We ran r2SCAN+rVV10 on the (10-2) NH4AsO2 surface in P21/c (H termination above N) and found that its tensile surface stress τ averaged over in-plane directions is 0.5 N/m.

We ran r2SCAN on the (001) Mg2Te3O8 surface in C2/c (O termination above Te) and found that its tensile surface stress τ averaged over in-plane directions is 0.0 N/m.

When the (100) surface of Ca3Ga5 in Cmcm (ending in Ca3Ga5 over Ca3Ga5) is calculated with r2SCAN, the tensile surface stress τ averaged over in-plane directions is 1.0 N/m.

We ran r2SCAN on the (10-11) surface plane of strontium silver arsenide (SrAgAs) in P63/mmc (half a layer of Sr termination above Ag) and found that its tensile surface stress τ averaged over in-plane directions is 0.0 N/m.

We ran r2SCAN+rVV10 on the (100) surface plane of K2SnBi intermetallic in Pbcm (Sn termination above K) and found that its tensile surface stress τ averaged over in-plane directions is 0.1 N/m.

We ran r2SCAN on the (010) surface plane of thallium phosphide (TlP5) in Pmc21 (Tl termination above P) and found that its tensile surface stress τ averaged over in-plane directions is 0.1 N/m.

When the (110) surface of Rb2SiAs2 in Ibam (ending in Rb over As) is calculated with r2SCAN+rVV10 (remark: The ionisation energy lies outside the usual range, so it may be wrong), the tensile surface stress τ averaged over in-plane directions is 0.2 N/m.

We ran r2SCAN on the (100) surface plane of ScRh4In3 intermetallic in I4/mmm (ScRh4In3 termination above ScRh4In3) and found that its tensile surface stress τ averaged over in-plane directions is 3.1 N/m.